crystal, symmetry, system, theory, remark, enthalpy of formation [eV/atom]
In2RuMg, #63, -, DFT-PBEsol, -, -0.1
Sc6O3N2, #12, -, SevenNet-l3i5 (machine-learned potential), -, -2.4
Ni2Fe2Mn, #123, -, DFT-r2SCAN, -, -0.1
Ga3In3PAs5, #146, -, DFT-HSE06, -, -0.4
PdPt2CaSr3, #160, -, PET-OMat-S (machine-learned potential), -, -0.7
LiSO3F, #12, "two-dimensional structure, 1 ML", rVV10, -, -1.8
MnTlCs2Cl6, #225, -, DFT-PBEsol, -, -1.5
Sn4AuSb3, #31, -, PET-MAD-S 1.6 (machine-learned potential), -, 0.0
Cu3CaO4, #65, -, MACE-MPA-0 (machine-learned potential), -, -1.3
Sn3Cu2Zn2SiP8, #5, -, DFT-r2SCAN, -, -0.2
Ir2Nb, #141, -, MACE-MPA-0 (machine-learned potential), -, -0.5
Al3Sc5N8, #47, -, DFT (LDA), doubtful: it includes the strain energy of another functional's geometry, -2.0